Simulation summary

PbGaTaO$_5$ (space group C2/c) by DFT-r2SCAN => field gradient Vzz (Pb) 22.4 ×10²¹ V/m², field gradient's asymmetry (Pb) 0.32, field gradient Vzz (Ga) -1.54 ×10²¹ V/m², field gradient's asymmetry (Ga) 0.70, quadrupole coupling size (Ga) 6.38 MHz, highest NQR line (Ga) 3.44 MHz
AgAu$_3$Zn$_6$ (space group P2$_1$/m) by DFT-r2SCAN => field gradient Vzz (Ag) -2.20 ×10²¹ V/m², field gradient's asymmetry (Ag) 0.57
Ba$_2$PtZn$_6$ (space group P$\bar{3}$m1) by DFT-r2SCAN => field gradient Vzz (Ba) 0.29 ×10²¹ V/m², field gradient's asymmetry (Ba) 0.00, quadrupole coupling size (Ba) 1.64 MHz, highest NQR line (Ba) 0.819 MHz, field gradient Vzz (Zn) -5.70 ×10²¹ V/m², field gradient's asymmetry (Zn) 0.02
BaGeTe₃ (space group C2/m) by r²SCAN+rVV10 => field gradient Vzz (Ba) 7.30 ×10²¹ V/m², field gradient's asymmetry (Ba) 0.04, quadrupole coupling size (Ba) 41.6 MHz, highest NQR line (Ba) 20.8 MHz, field gradient Vzz (Ge) -4.08 ×10²¹ V/m², field gradient's asymmetry (Ge) 0.93
LaYNiRh (space group Amm2) by DFT-r2SCAN => field gradient Vzz (La) -0.73 ×10²¹ V/m², field gradient's asymmetry (La) 0.71, quadrupole coupling size (La) 3.61 MHz, highest NQR line (La) 0.733 MHz, field gradient Vzz (Y) -3.52 ×10²¹ V/m², field gradient's asymmetry (Y) 0.60
CaMg$_2$Zn$_6$ (space group Immm) by DFT-r2SCAN => field gradient Vzz (Ca) 1.18 ×10²¹ V/m², field gradient's asymmetry (Ca) 0.43, quadrupole coupling size (Ca) 1.17 MHz, highest NQR line (Ca) 0.246 MHz, field gradient Vzz (Mg) 0.60 ×10²¹ V/m², field gradient's asymmetry (Mg) 0.76
C21H18O (space group P-1) by r²SCAN+rVV10 => field gradient Vzz (O) -18.0 ×10²¹ V/m², field gradient's asymmetry (O) 0.29, quadrupole coupling size (O) 11.1 MHz, highest NQR line (O) 3.29 MHz
Na$_5$Ti$_2$S$_6$ (space group C2/c) by DFT-r2SCAN => field gradient Vzz (Ti) -2.47 ×10²¹ V/m², field gradient's asymmetry (Ti) 0.16, quadrupole coupling size (Ti) 14.8 MHz, highest NQR line (Ti) 3.16 MHz
Rb2HfSb2O6 (space group C2/m) by r²SCAN+rVV10 => field gradient Vzz (Rb) 5.80 ×10²¹ V/m², field gradient's asymmetry (Rb) 0.02, quadrupole coupling size (Rb) 18.7 MHz, highest NQR line (Rb) 9.36 MHz, field gradient Vzz (Hf) 5.38 ×10²¹ V/m², field gradient's asymmetry (Hf) 0.09
CaYAgTeSe$_2$ (space group Cmcm) by r²SCAN+rVV10 => field gradient Vzz (Y) 4.32 ×10²¹ V/m², field gradient's asymmetry (Y) 0.06, field gradient Vzz (Te) 12.7 ×10²¹ V/m², field gradient's asymmetry (Te) 0.56, field gradient Vzz (Se) 10.5 ×10²¹ V/m², field gradient's asymmetry (Se) 0.28
CaNi2Cu (space group R3m) by DFT-r2SCAN => field gradient Vzz (Ca) -3.83 ×10²¹ V/m², field gradient's asymmetry (Ca) 0.00, quadrupole coupling size (Ca) 3.78 MHz, highest NQR line (Ca) 0.809 MHz, field gradient Vzz (Cu) 5.56 ×10²¹ V/m², field gradient's asymmetry (Cu) 0.00
KCu$_4$(PO$_4$)$_3$ (space group P$\bar{1}$) by r²SCAN+U => field gradient Vzz (K) -1.73 ×10²¹ V/m², field gradient's asymmetry (K) 0.75, quadrupole coupling size (K) 2.52 MHz, highest NQR line (K) 1.37 MHz
BaPaZnP$_3$ (space group P2$_1$/m) by r²SCAN+rVV10 => field gradient Vzz (Zn) 1.09 ×10²¹ V/m², field gradient's asymmetry (Zn) 0.43, quadrupole coupling size (Zn) 3.21 MHz, highest NQR line (Zn) 0.932 MHz
BaRh2Cu3 (space group Cmcm) by DFT-r2SCAN => field gradient Vzz (Ba) -12.7 ×10²¹ V/m², field gradient's asymmetry (Ba) 0.02, quadrupole coupling size (Ba) 72.7 MHz, highest NQR line (Ba) 36.4 MHz, field gradient Vzz (Rh) 4.74 ×10²¹ V/m², field gradient's asymmetry (Rh) 0.48
Mn$_3$VO$_6$ (space group Cmc2$_1$) by r²SCAN+U => field gradient Vzz (V) 2.53 ×10²¹ V/m², field gradient's asymmetry (V) 0.68, quadrupole coupling size (V) 3.18 MHz, highest NQR line (V) 0.648 MHz
Cu$_2$C$_4$N$_2$H$_4$SI$_2$ (space group P$\bar{1}$) by r²SCAN+rVV10 => field gradient Vzz (S) 18.9 ×10²¹ V/m², field gradient's asymmetry (S) 0.41, quadrupole coupling size (S) 31.8 MHz, highest NQR line (S) 16.3 MHz